compound & functional & stretched Zr-C bond length in the TS geometry (bond breaking) [Å] & magnitude of the TS imaginary frequency with the slab atoms held fixed [cm^-1] & change in forward activation energy on including zero-point energy [eV] \\
\hline
the reaction Zr(C2H5)I3* → ZrI3* + C2H5* on Al-terminated D023-ZrAl3(110) & rev-vdW-DF2 & 4.22 & 8 & -0.01 \\